Crystal  Symmetry  Case  Functional  Remark  Result
In2Al2BAs5  R3m  -  DFT (r2SCAN)  -  volume 23.3 Å³/atom
SnSi3C2Ge2  Pm  In substituting for Sn (site 1 of 2), 1 in 4  PET-OMAD-S (machine-learned potential)  -  substitution energy 0.15 eV
Ga₄Al₂N₅P  Cm  -  hybrid DFT (HSE06)  -  calculated widest gap near the Fermi level 0.988 eV; calculated gap between filled and empty levels 0.988 eV
Sc₂Ge₂Te₅  Cm  (010) facet, 8.8 Å thick layer  DFT (PBEsol)  -  electron affinity 3.97 eV
Mo3GeSi5  Imm2  (010) surface, 19.3 Å film  hybrid DFT (HSE06)  -  density of states within about 0.2 eV of the Fermi level 0.213 states/eV per atom
Sc2SeS  R3m  -  DFT (r2SCAN)  -  volume 19.0 Å³/atom
InCu2Ga  P4/mmm  -  HISS  doubtful: it includes the strain energy of another functional's geometry  energy of mixing from In3Ga and Cu3Ga in the Pm-3m structure 88.61 meV/atom
BiSbSeTe₂  Cm  -  r2SCAN+D3(BJ)  -  energy of formation -0.24 eV/atom
Cs₂SnBr₄I₂  I4/mmm  (101) facet, 12.8 Å thick layer  DFT (r2SCAN)  -  surface energy 0.07 J/m2
Ti₂CN  P3m1  Mn substituting for Ti (site 6 of 6), 1 out of 24  DFT (PBEsol)  -  density of states within about 0.4 eV of the Fermi level 0.310 states/eV per atom; spin polarisation near the Fermi level -5.07 %; net spin moment of the cell 0.992 μB; largest spin moment on one atom 1.057 μB
Ti₃Pd₄  I4/mmm  (101) facet, 9.6 Å thick layer  MS-PBEl  -  density of states within about 0.2 eV of the Fermi level 0.728 states/eV per atom
BaAg2SiSe2Te2  Fmm2  (110) surface, 7.3 Å film  DFT (r2SCAN)  -  electron affinity 3.44 eV
W₃MoS₆Te₂  P3m1  neutral missing Te atom (next to 3 W), 36-atom supercell, elemental reference states  HSE06+D3(BJ)  doubtful: it includes the strain energy of another functional's geometry  defect formation energy 2.29 eV
Ag₃Zn₂F₈  C2/m  -  HSE12s  -  calculated band gap 0.00 eV
Al₃As₂Sb  P6₃mc  (10-10) facet, 3.6 Å thick layer  hybrid DFT (HSE06)  -  surface energy 0.52 J/m2
V₂Ru₃Ge₂  R3m  (11-20) facet, 10.4 Å thick layer  DFT (PBEsol)  -  work function 4.60 eV